{"compound": "La₃BiO₄Br₄", "space_group": "Pmm2", "method": "r2SCAN shifted to the HSE06 gap+SOC", "index of refraction for a-polarized light (589 nm)": 2.26, "refractive index n_b at 589 nm": 2.25, "n (E ∥ c, λ = 589 nm)": 2.17}
{"compound": "low-temperature rhombohedral GaMo₄S₈", "method": "r2SCAN shifted to the HSE06 gap", "refractive index for 589 nm light polarised normal to the c axis": 3.61, "n (E ∥ c, λ = 589 nm)": 3.63}
{"compound": "NaCu3F7", "space_group": "C2/c", "method": "r2SCAN shifted to the HSE06 gap", "589 nm refractive index along an indicatrix axis inclined at 53° to a": 1.52, "refractive index n_b at 589 nm": 1.54, "RI at 589 nm (22° from the c axis)": 1.61}
{"compound": "KLu(CO₃)₂", "space_group": "C2/c", "method": "r2SCAN shifted to the HSE06 gap", "RI at 589 nm (25° from the c axis)": 1.58, "refractive index n_b at 589 nm": 1.70, "589 nm refractive index along an indicatrix axis inclined at 45° to a": 1.71}
{"compound": "Ba₂NbO₃N", "space_group": "Cmcm", "method": "r2SCAN shifted to the HSE06 gap", "index of refraction for a-polarized light (589 nm)": 2.31, "refractive index n_b at 589 nm": 2.53, "n (E ∥ c, λ = 589 nm)": 2.39}
{"compound": "FrAgF₆", "space_group": "R3̄m", "method": "r2SCAN shifted to the HSE06 gap", "refractive index for 589 nm light polarised normal to the c axis": 1.90, "n (E ∥ c, λ = 589 nm)": 1.84}
{"compound": "C₁₆H₁₈N₂O₃", "space_group": "P2₁", "method": "r2SCAN+rVV10 shifted to the HSE06 gap", "589 nm refractive index along an indicatrix axis inclined at 40° to a": 1.65, "refractive index n_b at 589 nm": 1.76, "RI at 589 nm (44° from the c axis)": 1.97}
{"compound": "La4N2S3", "space_group": "C2/m", "method": "r2SCAN+rVV10 shifted to the HSE06 gap", "refractive index at 589 nm normal to the bc plane": 2.57, "n (E ∥ c, λ = 589 nm)": 2.58, "refractive index n_b at 589 nm": 2.59}
{"compound": "BaCuO₂(O₂)", "space_group": "P1̄", "method": "r2SCAN shifted to the HSE06 gap", "RI at 589 nm (42° from the c axis)": 1.95, "index of refraction at 589 nm for light polarized almost perpendicular to the ac-plane": 2.27, "589 nm refractive index along an indicatrix axis inclined at 40° to a": 2.74}
{"compound": "TiO₂", "space_group": "Pbcn", "experimental value": "TiO2 (rutile, P42/mnm): refractive index 2.75 (at 480 nm, in the basal plane), refractive index 2.9 (at 532 nm, along c, 298 K, bulk)", "method": "r2SCAN shifted to the HSE06 gap", "index of refraction for a-polarized light (589 nm)": 2.53, "refractive index n_b at 589 nm": 2.50, "n (E ∥ c, λ = 589 nm)": 2.61}
{"compound": "KNaCeBr₆", "space_group": "P4₂nm", "method": "r2SCAN+rVV10 shifted to the HSE06 gap", "refractive index for 589 nm light polarised normal to the c axis": 1.96, "n (E ∥ c, λ = 589 nm)": 1.97}
{"compound": "AcScWO₆", "space_group": "P3̄1c", "method": "r2SCAN shifted to the HSE06 gap", "refractive index for 589 nm light polarised normal to the c axis": 2.11, "n (E ∥ c, λ = 589 nm)": 2.07}
{"compound": "AgBiTe₂", "space_group": "Pnma", "method": "r2SCAN+rVV10 shifted to the HSE06 gap", "index of refraction for a-polarized light (589 nm)": 5.28, "refractive index n_b at 589 nm": 5.51, "n (E ∥ c, λ = 589 nm)": 5.68}
{"compound": "EuGa₂I₆", "space_group": "R3", "method": "r2SCAN+rVV10 shifted to the HSE06 gap", "refractive index for 589 nm light polarised normal to the c axis": 2.07, "n (E ∥ c, λ = 589 nm)": 2.00}
{"compound": "SrNdAl3O7", "space_group": "Cmm2", "method": "r2SCAN shifted to the HSE06 gap", "index of refraction for a-polarized light (589 nm)": 1.76, "refractive index n_b at 589 nm": 1.72, "n (E ∥ c, λ = 589 nm)": 1.74}
{"compound": "Ba₂MnNbO₆", "space_group": "C2/c", "method": "r2SCAN+U shifted to the HSE06 gap", "589 nm refractive index along an indicatrix axis inclined at 33° to a": 2.31, "refractive index n_b at 589 nm": 2.33, "RI at 589 nm (51° from the c axis)": 2.36}
{"compound": "WO(AsO₄)", "space_group": "C2/c", "method": "r2SCAN+U shifted to the HSE06 gap", "refractive index n_b at 589 nm": 2.08, "RI at 589 nm (almost normal to the bc plane)": 2.13, "RI at 589 nm (8° from the c axis)": 2.41}
{"compound": "Cu2GaCrO4", "space_group": "P-3m1", "method": "r2SCAN+U shifted to the HSE06 gap", "refractive index for 589 nm light polarised normal to the c axis": 2.50, "n (E ∥ c, λ = 589 nm)": 2.22}
{"compound": "RbKBa₂Br₆", "space_group": "R3", "method": "r2SCAN+rVV10 shifted to the HSE06 gap", "refractive index for 589 nm light polarised normal to the c axis": 1.68, "n (E ∥ c, λ = 589 nm)": 1.66}
{"compound": "MgNi₂Cl₆", "space_group": "C2/m", "method": "r2SCAN+U+rVV10 shifted to the HSE06 gap", "589 nm refractive index along an indicatrix axis inclined at 28° to a": 1.84, "RI at 589 nm (44° from the c axis)": 1.90, "refractive index n_b at 589 nm": 1.90}
{"compound": "Sr₂ZnO₃", "space_group": "C2/c", "method": "r2SCAN shifted to the HSE06 gap", "589 nm refractive index along an indicatrix axis inclined at 18° to a": 1.88, "RI at 589 nm (22° from the c axis)": 1.89, "refractive index n_b at 589 nm": 1.93}
{"compound": "Ba₂BiRuO₆", "space_group": "P6₃/mmc", "method": "r2SCAN shifted to the HSE06 gap", "refractive index for 589 nm light polarised normal to the c axis": 2.77, "n (E ∥ c, λ = 589 nm)": 3.12}
{"compound": "C6H14MgN8O14", "space_group": "P-1", "method": "r2SCAN+rVV10 shifted to the HSE06 gap", "refractive index at 589 nm in a direction 35° from the b axis": 1.48, "589 nm refractive index along an indicatrix axis inclined at 38° to a": 1.97, "RI at 589 nm (18° from the c axis)": 2.02}
{"compound": "C₁₅H₁₂N₂O₃", "space_group": "P2₁", "method": "r2SCAN+rVV10 shifted to the HSE06 gap", "refractive index n_b at 589 nm": 1.68, "589 nm refractive index along an indicatrix axis inclined at 16° to a": 1.71, "RI at 589 nm (42° from the c axis)": 1.84}